Calculated properties

Task: estimate the r2SCAN ΔSCF on r2SCAN+rVV10 geometries result for a C atom (in C3H9Si; bonded to 3 H and Si; one of 3 alike) of reacted SiMe3Cl (split into C3H9Si (on O) and Cl (on W)) on W(110)-(2×1) with 0.5 ML of O in threefold hollow sites (at a coverage of 0.88/nm²) (remark: its lab check passed, but had no case like this; other products may be lower).
Answer: core-level C 1s binding energy (from the Fermi level, calibrated to one measured line) 284.11 eV